According to DFT-PBEsol, the Y$_3$AgCu$_2$(110) surface (space group #123) (thickness t = 9.8 Å) has a workfunction of 3.32 eV.
According to DFT-r2SCAN, a Hf-on-Mo substitution in V$_2$MoCr (space group #225) (1 out of 8) has an electronic DOS in a window of about ±0.4 eV centered on the Fermi energy of 1.051 states/eV per atom.